Calculated properties

## CeHo3S6 (space group P2_1/m)
r²SCAN results
shortest Ho–S bond length: 2.65 angstrom
shortest Ce–S bond length: 2.91 angstrom

## Sc2GeBr2 (space group R-3m)
r2SCAN+rVV10 results
1D u_rms(Sc) at 298 K: 0.088 angstrom
1D u_rms(Ge) at 298 K: 0.081 angstrom
1D u_rms(Br) at 298 K: 0.101 angstrom

## CaNbF7 (space group P21/m)
r²SCAN results
remark: without LO-TO splitting
maximum zone-center phonon frequency (no LO-TO splitting): 652 cm⁻¹

## MnScInF6 (space group P312)
r2SCAN+U and HSE06 results
centre of the most intense infrared absorption band: 333 cm⁻¹
integrated intensity of the strongest infrared absorption band: 872 km/mol
total IR intensity: 2977 km/mol
wavenumber of the highest-lying longitudinal polar phonon: 540 cm⁻¹

## La3In2Ga3O12 (space group Ia-3d), evaluated at temperature T = 600 K
r²SCAN results
wavenumber below which modes carry 50% of the heat in a polycrystal with 100 nm grains: 51 cm⁻¹
wavenumber below which modes carry 90% of the heat in a polycrystal with 100 nm grains: 155 cm⁻¹

## iron tribromide (FeBr3) (space group R-3), evaluated at temperature T = 300 K
r2SCAN+U+rVV10 results
phonon thermal conductivity (κph): 2.3 W/(m K)
isotopically pure κph: 2.3 W/(m K)
phonon thermal conductivity for a grain size of 100 nm: 1.8 W/(m K)
phonon thermal diffusivity Dph: 1.6 mm²/s
volumetric heat capacity at constant volume: 1.45 MJ/(m³ K)
heat-capacity-weighted phonon–phonon linewidth in per cent of frequency: 2.3

## Be2Sn2AsP3 (space group C2), at 300 K
r²SCAN results
phonon thermal conductivity (κph): 28 W/(m K)
isotopically pure κph: 31 W/(m K)
phonon thermal conductivity for a grain size of 100 nm: 7.7 W/(m K)
phonon thermal diffusivity Dph: 16 mm²/s
volumetric heat capacity at constant volume: 1.69 MJ/(m³ K)
heat-capacity-weighted phonon–phonon linewidth in per cent of frequency: 0.35

## KCaP3O9 (space group P-6c2)
r²SCAN results
highest linear electro-optical (Pockels) coefficient: 0.27 pm/V
largest EO figure of merit n³r: 0.93 pm/V
highest n³r normalized by the relative permittivity in the field direction: 0.18 pm/V

## Sr2Mg(BO3)2 (space group C2/m), hole-type charge carriers
r2SCAN with spin–orbit coupling results
thermoelectric power (TEP) at room temperature with doping of 1e+18 per cubic centimetre: 654 uV/K
thermoelectric power (TEP) at room temperature with doping of 1e+19 per cubic centimetre: 456 uV/K
thermoelectric power (TEP) at room temperature with doping of 1e+20 per cubic centimetre: 261 uV/K
thermoelectric power (TEP) at room temperature with doping of 1e+21 per cubic centimetre: 95 uV/K

## Ta3B4 (space group Immm), at 600 K
r²SCAN results
wavenumber below which vibrational modes carry 50% of the heat current: 114 cm⁻¹
wavenumber below which vibrational modes carry 90% of the heat current: 180 cm⁻¹

## ordered Ga0.25Al0.75N (space group Cm)
r²SCAN results
slope of the CB edge energy vs. temperature at room temperature in a fixed cell: -0.20 meV/K
CBM ZPR (fixed lattice): -149 meV
CB edge energy shift ΔEc at room temperature excluding lattice expansion: -180 meV

## La3AlVS7 (space group P6_3), evaluated at temperature T = 300 K
r²SCAN results
wavenumber below which modes carry 50% of the heat in a polycrystal with 100 nm grains: 47 cm⁻¹
wavenumber below which modes carry 90% of the heat in a polycrystal with 100 nm grains: 141 cm⁻¹